Computed values

Compound	Space group	Case	Method	Defect formation energy [eV]
PdCu2In	P4/mmm	neutral Cu-on-Pd antisite, 32-atom cell, from the pure elements	r2SCAN	1.0
Sc3Cu2Zn	P-3m1	neutral zinc vacancy (V_Zn), pure-element reservoirs, 36-atom supercell	PBEsol	1.4